Calculated properties

HSE06 on r²SCAN+rVV10 geometries gives Zn0.67Mg0.33O (wurtzite, [V_O] = 6.25% of O sites, uncompensated) (fully relaxed, one Zn32Mg16O45 SQS, lowest unconstrained polarization switching pathway found for 48 f.u.) (remark: not checked against measurements) a switching barrier of 49.7 meV per formula unit.
LDA gives aluminum- and cerium-doped Pca2_1 Hf0.5Zr0.5O2 with the two dopants on 6.25% and 3.12% of the cation sites respectively and 1.56% of the O sites vacant for charge compensation (no applied stress, one quasirandom Zr15Hf14Al2CeO63 supercell, single-domain homogeneous reversal, Pbcm-mediated, O crossing from one side of the cation planes to the other) (remark: not checked against measurements) a switching barrier of 137.6 meV per formula unit, an energy of the reversed state relative to the start, with the dopants left in place of 22.4 meV per formula unit and a spontaneous polarization (half the charge switched along c) of 74.2 μC/cm².